DFT results

HSE06 hybrid DFT predicts that a BaCuBiSe3(010) slab (space group P2_1/m) (6.2 Å film) has an electron affinity of 3.21 eV.

DFT (PBEsol) gives a vanadium dopant on a titanium site in Ba3HfTi2O9 (space group P-3m1) (1 in 4) (remark: doubtful: the cell's symmetry or starting geometry may have kept it from a lower structure) a substitution energy of 2.35 eV.

HSE06 hybrid DFT gives a HfNb3C2N2(010) slab (space group Cm) (4.6 Å film) (remark: doubtful: it includes the strain energy of another functional's geometry) an E_surf of 3.06 J/m².

r2SCAN meta-GGA predicts that a neutral yttrium antisite on the rhodium site (Y_Rh) in Y2Ir3Rh (space group R-3m) (24-atom cell) has a mean radial displacement of the defect's first coordination shell (positive outward) of 0.058 angstrom and a largest atomic shift in the host crystal of 0.108 angstrom.

r2SCAN meta-GGA gives the (010) surface of Ti2NbMo3 (space group Amm2) (8.7 Å film) a D(E) averaged from about 0.2 eV below to about 0.2 eV above EF of 1.220 states/eV per atom.

PET-OMat-S (machine-learned potential) predicts that Ti2Ta2CoRu3Al8 (space group Fmm2) has a VRH shear modulus G of 62.78 GPa, a Young's modulus E in the Hill approximation of 160.7 GPa, an ω_max(Γ) of the simulation cell of 344.4 cm^-1, an energy of mixing ΔE_mix (reference states: TiTaCo2Al4 and TiTaRu2Al4, both in space group P4mm) of 3.110 meV per atom, a νH of 0.280 and an isotropic aggregate VP of 5.458 km/s.

HISS predicts that a neutral silver antisite on the tin site (Ag_Sn) in Ag2SnBiTe4 (space group P2/m) (32-atom cell) has a D(E) averaged from about 0.4 eV below to about 0.4 eV above EF of 0.265 states/eV per atom.

HSE06 hybrid DFT predicts that a lithium dopant on a niobium site (Li_Nb) in NbRh (space group P4/mmm) (1 in 16) (remark: doubtful) has a substitution energy of 0.66 eV.

HSE06 hybrid DFT gives the (11-20) surface of LaZnSi (space group P-6m2) (10.4 Å film) a WF of 3.38 eV.

HSE06 hybrid DFT predicts that a hydrogen dopant on an oxygen site (H_O) (site 1 of 4) in Mg2SiO4 (space group Cmc2_1) (1 in 24) has an a of 2.796 angstrom, a b-axis length of 9.341 angstrom, a c-axis lattice parameter of 9.373 angstrom, a mean distance between the dopant and its 4 nearest neighbours of 2.007 angstrom and a relative change in volume per atom of 1.131 %.

r2SCAN meta-GGA predicts that an indium dopant on a gold site (In_Au) in Sr2Au2Bi (space group P4/mbm) (1 in 12) has a D(E) averaged from about 0.4 eV below to about 0.4 eV above EF of 0.491 states/eV per atom.

PET-OMat-S (machine-learned potential) predicts that CrB-type NbB has an E_form of -0.76 eV per atom.

r2SCAN meta-GGA predicts that Zr4Pd4SnGeSi2 (space group Pm) has a mean atomic volume of 19.5 Å^3/atom.

PET-OMat-S (machine-learned potential) gives a FeIr2Rh(100) slab (space group I-4m2) (7.5 Å film) an E_surf of 2.65 J/m².

r2SCAN+rVV10 gives neutral interstitial tin (Sn_i) in 2H-SnS2 (space group P-3m1) (27-atom cell, S-rich) (remark: doubtful: it includes the strain energy of another functional's geometry) a defect formation energy of 3.49 eV.

HISS gives a neutral Zr vacancy (site 1 of 3) in Zr10Ga6C (space group P-31m) (34-atom cell) a D(E) averaged from about 0.4 eV below to about 0.4 eV above EF of 0.545 states/eV per atom.

HSE06 hybrid DFT gives a Pt2Ni5Ga2(110) slab (space group C2/m) (10.1 Å film) a D(E) averaged from about 0.2 eV below to about 0.2 eV above EF of 0.594 states/eV per atom.

MGGAC predicts that a chromium dopant on a selenium site (Cr_Se) (site 2 of 2) in gamma-InSe (1 in 14) has a total spin magnetic moment of the cell of 4 μ_B and a highest spin moment of any atom of 4.101 μ_B.

DFT (PBEsol) predicts that Y8IrZn2 (space group C2/m) has a lowest Γ-point phonon frequency excluding acoustic modes (imaginary reported as negative) of 42.92 cm^-1.

DFT (PBEsol) predicts that Ti4Ru5Si (space group P4/mmm) has an E_form of -0.77 eV per atom.

r2SCAN meta-GGA gives a neutral palladium antisite on the tellurium site (Pd_Te) (4-fold site) in Pd3Te8 (space group R-3) (33-atom cell) a mean radial displacement of the defect's first coordination shell (positive outward) of -0.100 angstrom and a largest atomic shift in the host crystal of 0.649 angstrom.

HSE06 hybrid DFT predicts that a Pd4Ag(10-11) slab (space group R-3m) (9.5 Å film) has a calculated energy band gap of 0.00 eV.

r2SCAN+rVV10 predicts that the (10-10) surface of Rh5Co (space group P-3m1) (4.6 Å film) (remark: doubtful: it includes the strain energy of another functional's geometry) has an E_surf of 2.79 J/m².

DFT (PBEsol) gives In4Fe3RuGa4 (space group Imm2) a D(E) averaged from about 0.4 eV below to about 0.4 eV above EF of 0.723 states/eV per atom, a spin polarisation of the electronic states near the Fermi level of -12.78 % and a highest spin moment of any atom of 1.371 μ_B.